Crystal, Space group, Case, Functional, Result
Ni16CdGe15, Pm, dilute Cd solute, DFT-r2SCAN, enthalpy of solution of the dopant 0.61 eV; dissolution energy per dopant atom at saturation 0.61 eV; dopant relaxation volume 4.9 Å3; binding energy E_bind between a dopant atom and a vacancy 0.44 eV
B16HfY7, P6/mmm, hafnium dissolved at low concentration, DFT-r2SCAN, enthalpy of solution of the dopant -0.97 eV; dissolution energy per dopant atom at saturation 0.51 eV; dopant relaxation volume -7.6 Å3; binding energy E_bind between a dopant atom and a vacancy -0.35 eV
B16OsV15, P-4m2, osmium dissolved at low concentration, DFT-r2SCAN, enthalpy of solution of the dopant 0.26 eV; dissolution energy per dopant atom at saturation 0.26 eV; dopant relaxation volume 1.2 Å3; binding energy E_bind between a dopant atom and a vacancy 0.81 eV
Al7Cu24Sb, Pm-3m, antimony dissolved at low concentration, DFT-r2SCAN, enthalpy of solution of the dopant 0.90 eV; dissolution energy per dopant atom at saturation 0.90 eV; dopant relaxation volume 8.8 Å3; binding energy E_bind between a dopant atom and a vacancy 0.35 eV
C8ErMo15, Cm, erbium dissolved at low concentration, DFT-r2SCAN, enthalpy of solution of the dopant -0.47 eV; dissolution energy per dopant atom at saturation 0.79 eV; dopant relaxation volume 7.2 Å3